First-principles data

compound; space group; method; remark; result; experimental value
RhSF; P21/c, no. 14; DFT-r2SCAN; -; "electron effective mass me* along the b direction 1.1 m0; electron effective mass at 12° from the c axis 1.2 m0; conduction-band effective mass 12° off the bc-plane normal 2.3 m0"; -
Nb6VSn; Pm-3, no. 200; DFT-r2SCAN; -; "electric field gradient (EFG) Vzz at niobium nuclei 11.9 ×10²¹ V/m²; ηQ(Nb) 0.90; Nb NQCC (absolute value) 91.9 MHz; highest nuclear quadrupole resonance frequency of niobium 14.2 MHz; electric field gradient (EFG) Vzz at vanadium nuclei 0.00 ×10²¹ V/m²; electric field gradient (EFG) Vzz at tin nuclei 0.00 ×10²¹ V/m²"; -
SrMg5Ga2; Immm, no. 71; DFT-r2SCAN; -; "Ga NQCC (absolute value) 6.35 MHz; highest nuclear quadrupole resonance frequency of gallium 3.19 MHz"; -
La2Ir4CuGa3; P-4m2; DFT-r2SCAN; -; "average atomic basin volume of lanthanum from Bader analysis 20.4 Å^3; average atomic basin volume of iridium from Bader analysis 23.1 Å^3; average atomic basin volume of copper from Bader analysis 13.4 Å^3; average atomic basin volume of gallium from Bader analysis 13.2 Å^3"; -
GdCrPoO6; P-31c, no. 163; DFT-r2SCAN; -; formation enthalpy -2.09 eV atom⁻¹; -
ordered LiTiPtGa0.5Al0.5; P-4m2, no. 115; DFT-r2SCAN; -; "average atomic basin volume of lithium from Bader analysis 3.1 Å^3; average atomic basin volume of titanium from Bader analysis 10.7 Å^3; average atomic basin volume of platinum from Bader analysis 30.6 Å^3; average atomic basin volume of gallium from Bader analysis 16.3 Å^3; average atomic basin volume of aluminum from Bader analysis 8.3 Å^3"; -
SrMgIn6; P4/mmm, no. 123; DFT-r2SCAN; -; "average atomic basin volume of strontium from Bader analysis 22.2 Å^3; average atomic basin volume of magnesium from Bader analysis 8.0 Å^3; average atomic basin volume of indium from Bader analysis 32.7 Å^3"; -
RbCo(SeO4)2; P-1, no. 2; r2SCAN+U; -; "hole mass mh at 2° off the b-axis 4.2 m0; hole effective mass along a direction 14° from [101] 5.4 m0; hole effective mass mh* at 21° from the (100) normal 8.2 m0"; -
C10H10N2; P21; r2SCAN+rVV10; -; "hole effective mass along a direction 8° from [10−1] 6.9 m0; hole effective mass along a direction 18° from [101] 9.3 m0; b-axis hole mass mh,b 16 m0"; -
AgPdSe2; R-3m; DFT-r2SCAN; -; "ε2^inter(0.5 eV) 52; ε2^inter(0.75 eV) 57; ε2^inter(1 eV) 45; ε2^inter(1.25 eV) 31; ε2^inter(1.5 eV) 27; ε2^inter(2 eV) 14"; -
Mg4PdZn2; R-3m, no. 166; DFT-r2SCAN; -; ρλ along the worst axis 15.5 ×10⁻¹⁶ Ω m²; -
La5CuBi3; P63/mcm, no. 193; r2SCAN+rVV10; -; "shortest La–Cu bond length 3.01 Å; shortest La–Bi bond length 3.32 Å; closest La–La contact distance 3.37 Å"; -
Ba5SbP2; I4/mcm, no. 140; r2SCAN+rVV10; -; "Ba 5p electron count per atom (filled states) 6.0; EF-referenced center of mass of the occupied Ba 5p partial DOS -14.38 eV; Sb 5s electron count per atom (filled states) 1.8; EF-referenced center of mass of the occupied Sb 5s partial DOS -8.82 eV; Sb 5p electron count per atom (filled states) 4.9; EF-referenced center of mass of the occupied Sb 5p partial DOS -2.01 eV"; -
Ag2Bi2US6; C2/m, no. 12; r2SCAN+rVV10; -; "E above hull 30 meV/atom; energy of cohesion 3.96 eV atom⁻¹; mass density 6.82 g cm⁻³; formation energy E_f calculated with spin–orbit coupling (SOC) -0.640 eV atom⁻¹"; -
La2Pt3Al4Sn; P-4m2, no. 115; DFT-r2SCAN; -; "electric field gradient (EFG) Vzz at lanthanum nuclei 7.21 ×10²¹ V/m²; ηQ(La) 0.67; La NQCC (absolute value) 35.9 MHz; highest nuclear quadrupole resonance frequency of lanthanum 7.33 MHz; electric field gradient (EFG) Vzz at tin nuclei -19.9 ×10²¹ V/m²; ηQ(Sn) 0.00"; -
Cr2NiIr; P4/mmm, no. 123; DFT-r2SCAN; -; "real part of the dielectric function at 633 nm 16; imaginary part of the dielectric constant at a wavelength of 633 nm 33"; -
BaDy2CoO5; Pnma, no. 62; r2SCAN+U; -; "a-axis hole mass mh,a 26 m0; b-axis hole mass mh,b 40 m0"; -
C13H12Br2N4OZn; P-1, no. 2; r2SCAN+rVV10; -; "DOS effective mass md* of the conduction band 6.7 m0; effective density of states at the conduction band edge at room temperature 4.3e+20 cm⁻³; energy separation to the next conduction band 0.02 eV; hole mass 6.0 m0; hole density-of-states effective mass 8.3 m0; effective valence band density of states (300 K) 6e+20 cm⁻³"; -
Na4Pu3AsS8; R-3m, no. 166; DFT-r2SCAN; -; magnetisation μ0M 0.48 T; -
ordered BaZn2In0.5Ga1.5; P-4m2, no. 115; DFT-r2SCAN; -; "λ at the reflectance dip 670 nm; reflectance at the dip minimum 50 %"; -
K2MoOCl5; Pnma, no. 62; DFT-HSE06; -; theoretical smallest valence-to-conduction band separation at the same k-point 3.08 eV; -
TlAg3S2; Pbcn, no. 60; r2SCAN shifted to the HSE06 gap; -; "refractive index extrapolated to infinite wavelength 3.04; electronic dielectric constant 9.21; RI at 589 nm 3.71; long-wavelength refractive-index anisotropy 0.070; optical birefringence at 589 nm 0.547; optical absorption edge at 1 μm⁻¹ (direct transitions only) 1.54 eV"; -
CrCoH; Pmma; DFT-r2SCAN; -; "ε2^inter(3 eV) 25; ε2^inter(5 eV) 7.1"; -
LiTlCaF6; P42nm, no. 102; DFT-r2SCAN; -; hole effective mass mh* in the (001) plane 2.8 m0; -
MnFeCo2; P4/mmm, no. 123; DFT-r2SCAN; -; "average atomic basin volume of manganese from Bader analysis 10.6 Å^3; average atomic basin volume of iron from Bader analysis 10.9 Å^3; average atomic basin volume of cobalt from Bader analysis 12.2 Å^3"; -
V2MoB2; P4/mbm, no. 127; DFT-r2SCAN; -; "unscreened Drude plasma energy 3.92 eV; smallest eigenvalue of the unscreened plasma frequency tensor 3.64 eV; lowest plasmon energy ħω_pl 12.40 eV; solar absorptance αs (opaque) 41 %; visible light transmittance of a 10 nm film 16 %; bandwidth of hyperbolic dispersion 0.00 eV"; -
CaPdPtGa5; Imm2; DFT-r2SCAN; -; "Pd NQCC (absolute value) 36.5 MHz; highest nuclear quadrupole resonance frequency of palladium 9.71 MHz"; -
Rb2KV2F7; I4/mmm, no. 139; r2SCAN+U shifted to the HSE06 gap; -; "optical absorption edge at 1 μm⁻¹ (direct transitions only) 5.41 eV; theoretical blueshift of the absorption onset from the bandgap 2.02 eV; optical absorption edge at 10 μm⁻¹ (direct transitions only) 5.83 eV; coefficient of direct absorption for 589 nm light 0.00 per μm; theoretical maximum power conversion efficiency of a 0.5 μm thick solar cell from direct absorption 0.0 %"; -
Y2ScZnO; P4/mmm, no. 123; DFT-r2SCAN; metallic, and in good metals electrons carry most of the heat; "B/G 1.42; longitudinal wave velocity 5.84 km s⁻¹; shear sound velocity 3.52 km s⁻¹; average acoustic velocity 3.89 km s⁻¹; Debye temperature (ΘD) 431 K; minimum lattice contribution to the thermal conductivity 0.99 W/mK"; -
stannite Cu2CoSnS4; -; DFT-r2SCAN; -; "E above hull 0.0 meV/atom; mass density 4.63 g cm⁻³; formation energy E_f calculated with spin–orbit coupling (SOC) -0.465 eV atom⁻¹"; density = 4.577 g/cm³ (tetragonal, calculated from lattice parameters, X-ray)
LiBa2AlGe2; Ibam; DFT-r2SCAN; -; "Ba 5p electron count per atom (filled states) 5.9; EF-referenced center of mass of the occupied Ba 5p partial DOS -14.22 eV; Al 3p electron count per atom (filled states) 2.1; EF-referenced center of mass of the occupied Al 3p partial DOS -4.19 eV; Ge 4s electron count per atom (filled states) 1.5; EF-referenced center of mass of the occupied Ge 4s partial DOS -7.99 eV"; -
Sc2Rh5Sb; Pbam, no. 55; DFT-r2SCAN; -; "real part of the dielectric function at 633 nm 8.0; imaginary part of the dielectric constant at a wavelength of 633 nm 29"; -